{"formula": "VNb2Ta3N6", "sg": "P-6", "case": "under uniaxial strain of -1% in the [0001] direction", "xc": "DFT (PBEsol)", "N(E) within ~0.4 eV of E_F [states/eV per atom]": 0.157, "ΔE vs. the undeformed cell [meV per atom]": 2.119, "uniaxial stress σ (positive in tension) [GPa]": -6.339}
{"formula": "L12 Pt3Zn", "xc": "DFT (PBEsol)", "N(E) within ~0.4 eV of E_F [states/eV per atom]": 0.803}
{"formula": "beta-pyrochlore Os2CsO6", "case": "external pressure of 6 GPa", "xc": "r2SCAN+D3(BJ)+SOC", "N(E) within ~0.4 eV of E_F [states/eV per atom]": 0.539}
{"formula": "La7Ni3", "sg": "P63mc", "xc": "WC", "N(E) within ~0.4 eV of E_F [states/eV per atom]": 1.165}
{"formula": "ordered Zr0.5Ti0.5N", "sg": "Cmmm", "case": "(010)-plane biaxial strain: +1%", "xc": "DFT-LDA", "N(E) within ~0.4 eV of E_F [states/eV per atom]": 0.399}
{"formula": "W3Ti5C4", "sg": "R3m", "case": "(0001)-plane biaxial strain: +1%", "xc": "DFT (PBEsol)", "N(E) within ~0.4 eV of E_F [states/eV per atom]": 0.673, "ΔE vs. the undeformed cell [meV per atom]": 3.050, "direction-averaged in-plane stress σ_ip (positive for tension) [GPa]": 3.854}
{"formula": "CoI2", "sg": "C2/m", "xc": "DFT-LDA", "N(E) within ~0.4 eV of E_F [states/eV per atom]": 1.206, "electron spin polarization in an energy window around E_F [%]": -15.93, "maximum local spin moment [μB]": 1.769}
{"formula": "Al6Ni2WTi3", "sg": "P2/m", "xc": "DFT (PBEsol)", "N(E) within ~0.4 eV of E_F [states/eV per atom]": 0.595}